First-principles data

PET-MAD (a learned potential) run on (10-11) grain boundary in Ru with C at interstitial sites 2 and 3 finished: energy of segregation per defect = -0.233 eV, interfacial energy of the grain boundary = -0.169 J m⁻², grain-boundary free volume = 0.885 Å
PET-MAD (a learned potential, grain ang: 15, relaxed ang: 11) run on Σ13(510) grain boundary in Cu with S in hole 1 and its tight atom taken out, in a 2-fold cell finished: energy of segregation per defect = -0.775 eV, grain-boundary free volume = 0.456 Å
PET-MAD (a learned potential) run on S-doped Σ = 13 (320) boundary in molybdenum (second configuration) with dopants replacing the host atoms at the expanded site and the compressed site finished: energy of segregation per defect = -2.08 eV, grain-boundary free volume = 0.852 Å
r2SCAN run on a (11-24) grain boundary in Ru with S in hole 2 finished: energy of segregation per defect = -1.99 eV, interfacial energy of the grain boundary = 0.953 J m⁻², grain-boundary free volume = 0.715 Å, area-specific resistance = 0.832 fΩ m²